Calculated properties

Q: What does rev-vdW-DF2 give for atomic H adsorbed on Ru(0001) precovered with 9.8 F per nm² (1.02 nm² cell)?
A: The d(H_ads–Ru_surf), shortest is 1.87 Å.